formula	symmetry	system	theory	remark	result
ordered SrZnGe0.5Sn0.5	P-6m2	-	MS-PBEl	-	density of states within about 0.2 eV of the Fermi energy 0.286 states/eV per atom
Hf2IrCo2	-	(100) film, about 10 Å thick (on the ordered crystal's own axes)	HSE	-	density of states within about 0.2 eV of the Fermi energy 0.434 states/eV per atom; spin polarization around the Fermi energy 18.39 %; largest on-site spin moment 2.097 μB
Rh2Pt	I4/mmm	-	v2-sregTM	-	density of states within about 0.2 eV of the Fermi energy 1.559 states/eV per atom; Fermi velocity averaged over the Fermi surface 4.276 10⁵ m/s
MgPt2Al	I4/mmm	-	DFT-LDA	-	density of states within about 0.2 eV of the Fermi energy 0.267 states/eV per atom; Fermi velocity averaged over the Fermi surface 9.085 10⁵ m/s
PdNiSb	F-43m	(110) surface, 4.1 Å film	WC	-	density of states within about 0.2 eV of the Fermi energy 0.838 states/eV per atom
Sc3FeC4 (100)	Immm	5.0 Å thick film	GGA-PBEsol	-	density of states within about 0.2 eV of the Fermi energy 0.752 states/eV per atom; spin polarization around the Fermi energy -28.91 %; largest on-site spin moment 1.653 μB
HfTaV2S8	P2/m	freestanding sheet, 2-layer	DFT-LDA	-	density of states within about 0.2 eV of the Fermi energy 0.586 states/eV per atom; spin polarization around the Fermi energy 51.35 %; largest on-site spin moment 1.052 μB
HfPt2Cu	I4/mmm	-	r²SCAN+SOC	-	density of states within about 0.2 eV of the Fermi energy 0.354 states/eV per atom; Fermi velocity averaged over the Fermi surface 5.960 10⁵ m/s
Y6MnSn2 (10-10)	P-62m	14.0 Å thick film	GGA-PBEsol	-	density of states within about 0.2 eV of the Fermi energy 0.924 states/eV per atom; largest on-site spin moment 2.512 μB
Cr4Ru	-	(100)-oriented film, t_film ≈ 10 Å, surface ∥ parent {210}_cubic	HSE	-	density of states within about 0.2 eV of the Fermi energy 0.642 states/eV per atom
IrPdZnSn (100)	I-4m2	6.2 Å thick film	r²SCAN	-	density of states within about 0.2 eV of the Fermi energy 0.455 states/eV per atom
HfNbPd (100)	P4/nmm	6.8 Å thick film	r²SCAN	-	density of states within about 0.2 eV of the Fermi energy 0.952 states/eV per atom
NiPt (11-20)	P3m1	8.0 Å thick film	r²SCAN	-	density of states within about 0.2 eV of the Fermi energy 0.780 states/eV per atom; spin polarization around the Fermi energy -56.54 %; largest on-site spin moment 1.256 μB
ordered SrMg0.5Zn0.5	Fm-3m	-	TM	-	density of states within about 0.2 eV of the Fermi energy 0.811 states/eV per atom; Fermi velocity averaged over the Fermi surface 4.672 10⁵ m/s
La2AlSi (010)	Pmc21	18.2 Å thick film	rev-vdW-DF2	-	density of states within about 0.2 eV of the Fermi energy 1.127 states/eV per atom
Ta2C (10-10)	P-31m	12.4 Å thick film	GGA-PBEsol	-	density of states within about 0.2 eV of the Fermi energy 0.546 states/eV per atom
Ru2Co3Ni (11-20)	P3m1	7.8 Å thick film	HSEsol	doubtful: the cells may be in different spin or electronic states, so their differences needn't come from the stated change	density of states within about 0.2 eV of the Fermi energy 0.385 states/eV per atom; spin polarization around the Fermi energy 2.51 %
PdNi3In6	P3m1	(11-20) surface, 4.4 Å film	HSE	doubtful	density of states within about 0.2 eV of the Fermi energy 0.368 states/eV per atom
BaPd2P4 (100)	I4/mmm	13.6 Å thick film	r²SCAN+rVV10	-	density of states within about 0.2 eV of the Fermi energy 0.183 states/eV per atom
Au3In	-	(001) film, about 10 Å thick, with Al for the outermost In	r²SCAN	doubtful	density of states within about 0.2 eV of the Fermi energy 0.316 states/eV per atom
ordered PdTeSe0.5S0.5	P3m1	freestanding sheet, 3-layer	r²SCAN+D3(BJ)	-	density of states within about 0.2 eV of the Fermi energy 0.374 states/eV per atom
ZrTiSi	P4/nmm	-	WC	-	density of states within about 0.2 eV of the Fermi energy 0.876 states/eV per atom
Zr4PtSi (101)	P4/mcc	8.3 Å thick film	r²SCAN	-	density of states within about 0.2 eV of the Fermi energy 0.936 states/eV per atom
V2CAs2	R-3m	-	r²SCAN+rVV10	-	density of states within about 0.2 eV of the Fermi energy 0.645 states/eV per atom